Calculations on Rh2Ru in Immm with r²SCAN yield a bulk modulus of 303 GPa.

With PBEsol, we obtain for InGaAl4Sb6 in P3m1 a bulk modulus of 51 GPa.

Calculations on Ga2Al3P2Sb3 in R3m with PBEsol yield a bulk modulus of 63 GPa.

Calculations on CdZn4S3Te2 in R3m with PBEsol yield a bulk modulus of 60 GPa.

Calculations on LaPt2Sn2 in I4/mmm with PBEsol yield a bulk modulus of 120 GPa.

With PBEsol, we obtain for Mg2BC2 in I4/mmm a bulk modulus of 108 GPa.

With HSE06, we obtain for Ga5AlAs2Sb4 in P3m1 a bulk modulus of 58 GPa.

With PBEsol, we obtain for Ti4Si3GeTe4 in I-42m a bulk modulus of 78 GPa.

With WC, we obtain for LaZn2Al2 in P4/mmm a bulk modulus of 86 GPa.

Calculations on SrRuIrS6 in P312 with HSE06 yield a bulk modulus of 104 GPa.

Calculations on Rh3Ga2Al in P4/mmm with HSE06 yield a bulk modulus of 215 GPa.

With PBEsol, we obtain for CsKHgO2 in I4mm a bulk modulus of 27 GPa.

With PET-OMAD-S (machine-learned potential), we obtain for K4TeSe in P4/mmm a bulk modulus of 15 GPa.

With Stillinger-Weber (force field), we obtain for Zn3Se2Te in P3m1 a bulk modulus of 77 GPa.

Calculations on Na2ZnGeSeS3 in Cm with PBEsol yield a bulk modulus of 40 GPa.

With GAM, we obtain for CsTaF3 in Pm-3m a bulk modulus of 67 GPa.

Calculations on HfNbCN in P4/mmm with PBEsol yield a bulk modulus of 301 GPa.

Calculations on Y5LaN6 in C2/m with PBEsol yield a bulk modulus of 163 GPa.

With HSE06, we obtain for Ba2CuS3 in Immm a bulk modulus of 48 GPa.

Calculations on Ca3Hf2ZrN6 in C2/m with PBEsol yield a bulk modulus of 178 GPa.

With PET-OMAD-S (machine-learned potential), we obtain for Sc3CuIn3Si2 in P-62m a bulk modulus of 91 GPa.

Calculations on TaAu in Pm-3m (superlattice period 1 + 1) with EAM (force field) (remark: doubtful: the cell is unstable against strain in DFT) yield a bulk modulus of 192 GPa.

Calculations on Zn4STe3 in Cm with PET-OMat-S (machine-learned potential) yield a bulk modulus of 47 GPa.

With PET-MAD-S 1.6 (machine-learned potential), we obtain for InGa5Sb3As3 in P3m1 a bulk modulus of 55 GPa.